Computed values

We ran transition-state theory on rev-vdW-DF2//r2SCAN+rVV10 on the reaction [C2H3O2]* + MoO2Cl2 → Cl* + [C2H3O2]MoO2Cl* at a full inhibitor layer of acetic acid (bound by AcOH + OH* → C2H3O2* + H2O; 5.7 per nm²) on wurtzite CoO(0001) with 5.7 bridging OH per nm² (a model of cobalt's native oxide) (1.40 nm² cell, gas at 10 Pa) (remark: not checked against measurements; from a constrained structure, not a true saddle; in the adsorbed product the ligand only bridges to the surface; its electronic state is in doubt; the product can fall back, so it assumes a further step that takes 1 s; this method nearly closes the oxide's gap; with estimated vibrations) and found that its common logarithm of the net per-site reaction rate in s⁻¹ at 250 °C, competition from other reactions ignored is -8.5, its common logarithm of the net per-site reaction rate in s⁻¹ at 400 °C, competition from other reactions ignored is -9.5 and its common logarithm of the net per-site reaction rate in s⁻¹ at 550 °C, competition from other reactions ignored is -10.1.

We ran r2SCAN meta-GGA on the Rh/TaN/Rh via interface, fcc Rh(111) on both sides, with 7 atomic planes of Ta-terminated rock-salt TaN(111) (films in order from the bottom, supercell of 4/3/4 surface cells, strained ≤ 0.1% to match, close-packed rows of each film at 30° then 30° to those of the film below, no misorientation between the two leads) (remark: an idealized interface) and found that its lower-interface interlayer spacing, Rh–TaN is 2.16 Å, its shortest Rh-N contact at the bottom TaN-on-Rh interface is 3.53 Å and its shortest Rh-Ta contact at the bottom TaN-on-Rh interface is 2.41 Å.

When the gas-phase dissociative electron attachment e⁻ + BCl(NEtMe) → BCl + NEtMe⁻ is calculated with r2SCAN-D4//ωB97X-D3(BJ) (remark: not checked against measurements), the thermochemical onset at 0 K is 3.33 eV.

We ran HSE06 on r2SCAN geometries on a Ga atom (bonded to 4 O; 3.83 Å from the defect) at an O vacancy (charge 0; the missing O was bonded to 1 Ga and 2 Zn; nearest metals Zn at 1.7 Å, Ga at 1.9 Å, Zn at 2.5 Å, Zn at 3.3 Å and Ga at 3.8 Å) in amorphous InGaZnO4 of low density (5.53 g/cm³) (remark: such values missed their lab check; a learned potential made the glass; it may ionize in a larger cell) and found that its gallium-71 quadrupolar coupling C_Q is -9.8 MHz.

When one Al atom on free-standing monolayer GaSe with one Se vacancy in the upper face is calculated with HSE06+rVV10 on r2SCAN+rVV10 geometries (remark: the same calculation in r2SCAN+rVV10 missed its lab check; a lower state that displaces an atom of the sheet isn't counted), the binding strength at the deepest site, measured from the isolated atom (positive if bound) is 2.90 eV and the energy at the most stable site relative to an adatom on the pristine sheet is -2.04 eV.

We ran RPBE//rev-vdW-DF2 on the reaction CH3C(C)C(CH2)CH3* → CH3C(CH2)C(C)CH2* + H* on Ru(10-15) and found that its reaction barrier measured from the adsorbed reactant is 0.12 eV.

When a Si atom (bonded to 1 H at 1.60 Å and 3 Si at 2.34 to 2.35 Å; bonded to the added H; 8.8 Å into the Si from the interface) at interstitial H (charge +1; 8.0 Å into the Si from the interface) in a stack of Si4O5N2 on Si(001) is calculated with HSE06 ΔSCF (remark: atoms' shifts narrowly missed their lab check; one small model of the interface; the frozen core made Si's shifts 12% too large in test molecules), the Si 2p core-level shift (CLS) referenced to the same atom in the defect-free cell is 1.10 eV.

When As substituting for Si at the coincidence interface of C54 TiSi2(001) with Ru(0001) (one solute per 0.79 nm² of interface, 1:3 commensurate surface cells, twist angle 29.9°, in-plane strains of 2% and 1.4% in Ru, axes chosen so that a < b < c) is calculated with r2SCAN meta-GGA (remark: not checked against measurements; an idealized interface, with no sites tried inside the Ru; the conductor would break within itself first), the free-surface segregation energy (substitutional, bulk TiSi$_{2}$ reference, solute on the TiSi$_{2}$ fracture face, negative = binding) is -0.73 eV.